Simulation summary

| Compound | System | Theory | Remark | Surface-normal component of the infrared intensity per cell [km/mol] |
|---|---|---|---|---|
| otherwise H-passivated Si(001)-(2×1) surface | band of the Ge-H stretch of GeH bonded to Ge and Si (one mode per cell) at the reacting site after the step GeH3* → GeH* + H2(g) (at the two atoms of one dimer (Ge-GeH3 and Ge-H)), 2.4 nm² cell | rev-vdW-DF2 | not checked against measurements; the product may have lower forms | 13 |
| (0001) surface of β-Si3N4 bearing 6.0 NH2 and 6.0 NH per square nanometer | band of the antisymmetric N-H stretch of weakly hydrogen-bonded NH2 bonded to Si (one mode per cell) at the reacting site after the step N-H* + SiMe3Cl → N-SiMe3* + HCl, 1.5 nm² cell | r²SCAN+rVV10 | not checked against measurements; the product may have lower forms | 14 |
| amorphous SiO2 with 4.1 OH/nm² | band of the Si-O stretch of OH bonded to Si (mixed with the bend of OH bonded to Si; motion of the slab's own bonds; the higher in wavenumber of 2 such; one mode per cell) at the reacting site after the step O-H* + SiH3(NiPr2) → O-SiH3* + HNiPr2, 1.5 nm² cell | rev-vdW-DF2 | not checked against measurements; one small patch, and a learned potential made the glass; the product may have lower forms | 3.3 |
| otherwise H-terminated Ge(110) | band of the bend of GeH bonded to three Ge (4 modes per cell) at the reacting site after the step SiH3CH3(g) → SiH2CH3* + H* (at two bonded surface atoms (bare Ge and bare Ge)), 1.4 nm² cell | PBEsol | not checked against measurements; the product may have lower forms | 2.7 |